DFT results

formula & space group & functional & mean atomic volume [Å3/atom] \\
\hline
Mn3O(CN2)2 & P-3m1 & DFT (r2SCAN) & 11.1 \\
AcTcGe & P4/nmm, tetragonal & DFT (r2SCAN) & 24.2 \\
Hf2Fe3Sb2 & R3m, rhombohedral & DFT-PBE & 16.5 \\
BiGaO3 & Cm, monoclinic & vdW-DF3-opt2 & 13.1 \\